Computed values

1. CaF2 in Fm-3m, interstitial H next to interstitial H, charge 0, atom: Ca with 8 F at 2.34 to 2.38 Å and 1 H at 2.55 Å, 2.5 Å from the defect: r²SCAN Bader charge of Ca (ground state) 1.69 e, change in the Bader charge of Ca (from the perfect crystal) 0.00 e